GGA-PBEsol gives rocksalt ScN (Fm-3m, No. 225) an a-axis length of 4.473 angstrom, a mass density of 4.377 g/cc, a mean nearest-neighbour distance of 2.236 angstrom and a closest interatomic contact involving scandium of 2.236 angstrom. In experiments on it, a = 4.501 Å (rock-salt, relaxed) and the density is 4.2 g/cm³.

GGA-PBEsol gives PbSiC2 (P3m1) an a-axis length of 3.385 angstrom, a cell parameter along the c axis of 11.28 angstrom, a mass density of 7.695 g/cc and a mean nearest-neighbour distance of 2.002 angstrom.

GGA-PBEsol predicts that YScGa2O6 (P2_1/c, No. 14) (-2% equibiaxial strain in (001)) has an a-axis length of 5.200 angstrom, a unit-cell parameter b of 5.186 angstrom, a cell parameter along the c axis of 9.851 angstrom, a mass density of 5.347 g/cc, a mean nearest-neighbour distance of 1.896 angstrom and a minimum first-shell coordination distance d_min of O of 1.824 angstrom.

PBE+D3(BJ) predicts that AlBNP (P-6m2, No. 187) has an a-axis length of 3.156 angstrom, a cell parameter along the c axis of 6.513 angstrom, a mass density of 2.446 g/cc and a mean nearest-neighbour distance of 1.822 angstrom.

GGA-PBEsol predicts that Pt4AlTlP3I3 (P3m1, No. 156) has an a-axis length of 7.338 angstrom, a cell parameter along the c axis of 5.512 angstrom, a mass density of 9.595 g/cc, a mean nearest-neighbour distance of 2.514 angstrom, a minimum first-shell coordination distance d_min of Tl of 2.895 angstrom and a longest Tl–neighbour distance in the first coordination sphere of 2.990 angstrom.

GGA-PBEsol gives ScInGa2O6 (R3, No. 146) (R3 configuration, 100% heteroatomic pairs) an a-axis length of 5.221 angstrom, a cell parameter along the c axis of 13.79 angstrom, a mass density of 6.050 g/cc and a mean nearest-neighbour distance of 1.970 angstrom.

GGA-PBEsol predicts that Sn4SSe2Te (Pmm2, No. 25) has an a-axis length of 4.208 angstrom, a unit-cell parameter b of 6.009 angstrom, a cell parameter along the c axis of 8.489 angstrom, a mass density of 6.130 g/cc, a mean nearest-neighbour distance of 2.890 angstrom and a minimum first-shell coordination distance d_min of Sn of 2.791 angstrom.

GGA-PBE gives Zr2SnSiO8 (I-4m2, No. 119) (-1% equibiaxial strain in (001)) an a-axis length of 6.735 angstrom, a cell parameter along the c axis of 6.484 angstrom, a mass density of 5.163 g/cc, a mean nearest-neighbour distance of 1.850 angstrom, a minimum first-shell coordination distance d_min of Sn of 1.929 angstrom and a longest Sn–neighbour distance in the first coordination sphere of 1.929 angstrom.